First-principles data

## a-N-Si (42.9 at.% Si, balance N), point defect V_N
DFT-HSE06 results
remark: this method missed its lab check in oxides; a learned potential made the glass
site-to-site standard deviation of the vertical transition level (0 → +1) relative to the valence band maximum: 0.51 eV
site-to-site standard deviation of the vertical transition level (0 → -1) relative to the valence band maximum: 0.53 eV
site-to-site standard deviation of the vertical transition level (-1 → 0) relative to the valence band maximum: 0.65 eV

## a-Al0.4286O0.4286N0.1429, point defect N_O
DFT-HSE06 results
remark: this method missed its lab check in oxides; a learned potential made the glass
site-to-site standard deviation of the vertical transition level (0 → -1) relative to the valence band maximum: 0.38 eV
site-to-site standard deviation of the vertical transition level (-1 → 0) relative to the valence band maximum: 0.29 eV

## a-O0.6667Ti0.3333, point defect C_i
DFT-HSE06 results
remark: this method missed its lab check; a learned potential made the glass
site-to-site standard deviation of the vertical transition level (+2 → +3) relative to the valence band maximum: 0.31 eV

## amorphous La2Si2O7, interstitial Pt
DFT-HSE06 results
remark: this method missed its lab check; a learned potential made the glass; only 2 of 6 sites gave a value
site-to-site standard deviation of the vertical transition level (+4 → +3) relative to the valence band maximum: 0.14 eV

## a-O0.6Al0.4, point defect Cr_Al
DFT-HSE06 results
remark: this method missed its lab check; a learned potential made the glass
site-to-site standard deviation of the vertical transition level (+2 → +1) relative to the valence band maximum: 0.18 eV
site-to-site standard deviation of the vertical transition level (+1 → 0) relative to the valence band maximum: 0.79 eV
site-to-site standard deviation of the vertical transition level (-1 → 0) relative to the valence band maximum: 0.68 eV

## amorphous Ta2O5, Ni on Ta's site
DFT-HSE06 results
remark: this method missed its lab check; a learned potential made the glass; only 3 of 6 sites gave a value
site-to-site standard deviation of the vertical transition level (-4 → -3) relative to the valence band maximum: 0.68 eV

## amorphous InGaZnO4, Ni on Ga's site
DFT-HSE06 results
remark: this method missed its lab check; a learned potential made the glass; only 2 of 6 sites gave a value
site-to-site standard deviation of the vertical transition level (0 → +1) relative to the valence band maximum: 0.07 eV

## amorphous Si2N2O, Ag on Si's site
DFT-HSE06 results
remark: this method missed its lab check in oxides; a learned potential made the glass; only 3 of 6 sites gave a value
site-to-site standard deviation of the vertical transition level (-1 → -2) relative to the valence band maximum: 1.06 eV
site-to-site standard deviation of the vertical transition level (-2 → -1) relative to the valence band maximum: 0.39 eV

## amorphous Zr2Al2O7, interstitial Ag
DFT-HSE06 results
remark: this method missed its lab check; a learned potential made the glass
site-to-site standard deviation of the vertical transition level (+3 → +2) relative to the valence band maximum: 1.61 eV

## amorphous SnO2, interstitial Cl
DFT-HSE06 results
remark: this method missed its lab check; a learned potential made the glass
site-to-site standard deviation of the vertical transition level (0 → +1) relative to the valence band maximum: 0.21 eV

## a-O0.7143Nb0.2857, point defect Co_Nb
DFT-HSE06 results
remark: this method missed its lab check; a learned potential made the glass; only 2 of 6 sites gave a value
site-to-site standard deviation of the vertical transition level (-2 → -1) relative to the valence band maximum: 0.36 eV
site-to-site standard deviation of the vertical transition level (-4 → -3) relative to the valence band maximum: 0.23 eV

## a-O0.6In0.4, point defect Ni_i
DFT-HSE06 results
remark: this method missed its lab check; a learned potential made the glass; only 2 of 6 sites gave a value
site-to-site standard deviation of the vertical transition level (+4 → +3) relative to the valence band maximum: 0.45 eV